[DFT (r2SCAN)] W3Mo (Pm-3n), (210) surface: work function = 4.41 eV
[r2SCAN+rVV10] HfTa4As5 (No. 80): net magnetic moment μ = 0.00 μ_B/atom
[DFT (r2SCAN)] Zr6Al3BC7 (No. 160): cell volume per atom = 12.8 Å³ per atom
[an optimally tuned hybrid with spin-orbit coupling] Rb2PtAs2 (No. 63): calculated Eg = 1.22 eV
[DFT (r2SCAN)] Y3Ga4Se (R-3m), spin-orbit: if heavy: ρph(300 K) along the best-conducting direction (r2SCAN, SOC-corrected where applicable) = 33.76 μΩ-cm, ρ_max/ρ_min over directions (r2SCAN, SOC-corrected where applicable) = 1.02, phonon-limited resistivity at 77 K from the Ziman formula (r2SCAN, including any spin-orbit correction) = 5.82 μΩ-cm, phonon-limited TCR at room temperature (r2SCAN, including any SOC correction) = 0.356 % per K, Drude relaxation time at room temperature = 12.4 fs, intraband plasma energy at the r2SCAN level = 3.40 eV
[r2SCAN+rVV10] (NOF2)(BF4) (No. 5): density = 2.49 g/cm^3, formation energy with respect to competing phases = 52 meV/atom, energy of cohesion = 3.82 eV/atom
[Boltzmann equation in r2SCAN+U] LiCo4GaO8 (No. 166): κC/(κP + κC) at room temperature (r2SCAN+U phonon BTE) = 1.30 %, r2SCAN+U Boltzmann-transport phonon thermal conductivity anisotropy factor (highest/lowest direction) at room temperature = 1.01, lattice thermal conductivity along the least conductive direction at room temperature (BTE, r2SCAN+U) = 59.92 W/m-K, r2SCAN+U BTE mode-averaged phonon linewidth normalized by frequency at room temperature = 0.29 %, isotropically averaged lattice contribution to the thermal conductivity at room temperature (DFT+U, r2SCAN functional) = 60.1 W/m-K
[DFT (r2SCAN)] Zn2AsN3 (No. 36): density = 5.97 g/cm^3, formation energy with respect to competing phases = 3 meV/atom, energy of cohesion = 3.46 eV/atom